| formula | symmetry | case | method | remark | result |
|---|---|---|---|---|---|
| MgZnSiGeO₆ | R3 | -0.5% uniaxial strain parallel to [0001] | PET-OMat-S (machine-learned potential) | - | strain energy per atom 0.189 meV atom⁻¹; applied uniaxial stress (σ > 0 for tension) -1.269 GPa |
| RuWO5 | Amm2 | +1.12% shear strain between [010] and [001] | MACE-MPA-0 (machine-learned potential) | - | strain energy per atom 0.111 meV atom⁻¹; τ 0.232 GPa |
| Cd3HgZn2Se6 | P3m1 | +1.5% biaxial strain in the (0001) plane, other dimensions held | Stillinger-Weber (force field) | - | strain energy per atom 5.164 meV atom⁻¹; avg. in-plane stress (+ = tension) 2.068 GPa |
| ZrSiC₂ | P3m1 | +2% biaxial strain parallel to (0001) | DFT-PBEsol | - | strain energy per atom 9.487 meV atom⁻¹; avg. in-plane stress (+ = tension) 5.773 GPa |
| TaNbN₂ | Imm2 | -3% biaxial strain parallel to (001) | DFT (LDA) | - | strain energy per atom 56.53 meV atom⁻¹; avg. in-plane stress (+ = tension) -30.22 GPa |
| orthorhombic barium lead oxide | - | -0.5% uniaxial strain parallel to [100] | DFT-r2SCAN | - | strain energy per atom 0.262 meV atom⁻¹; applied uniaxial stress (σ > 0 for tension) -0.831 GPa |
| CoNiSi₄ | P4/mmm | -1.5% uniaxial strain parallel to [100] | MACE-MPA-0 (machine-learned potential) | - | strain energy per atom 1.730 meV atom⁻¹; applied uniaxial stress (σ > 0 for tension) -2.780 GPa |
| SnGe₃ | P3m1 | +2.4% uniaxial strain parallel to [0001] | PET-OMAD-S (machine-learned potential) | - | strain energy per atom 4.397 meV atom⁻¹; applied uniaxial stress (σ > 0 for tension) 2.254 GPa |
| CuAu-ordered InGaP₂ | P-4m2 | +3% biaxial strain parallel to (001) | DFT-PBE | - | strain energy per atom 12.44 meV atom⁻¹; avg. in-plane stress (+ = tension) 2.793 GPa |
| KHAs₂O₆ | P2₁/c | +3.6% biaxial strain parallel to (100) | DFT-PBE | - | strain energy per atom 7.351 meV atom⁻¹; avg. in-plane stress (+ = tension) 2.017 GPa |
| gamma-trisilicon tetranitride | Fd-3m | +1% biaxial strain parallel to (001) | CHGNet 0.3.0 (machine-learned potential) | - | strain energy per atom 1.585 meV atom⁻¹; avg. in-plane stress (+ = tension) 3.029 GPa |
| Fe3NiN | Pm-3m | -1.5% uniaxial strain along [110] | DFT (LDA) | doubtful: it includes the strain energy of another functional's geometry | strain energy per atom -3.706 meV atom⁻¹ |